1. BaAuAgSnGe (C2, monoclinic): optPBE-vdW (remark: doubtful: the cell and its end members may not have kept one structure) ΔE_mix vs. I-4m2 BaAuAgGe2 and I-4m2 BaAuAgSn2 6.302 meV atom⁻¹
2. Ba2Au2Ag2Sn3Ge (C2, monoclinic): PET-OMat-S (machine-learned potential) (remark: doubtful: the cell and its end members may not have kept one structure) ΔE_mix vs. I-4m2 BaAuAgGe2 and I-4m2 BaAuAgSn2 -5.348 meV atom⁻¹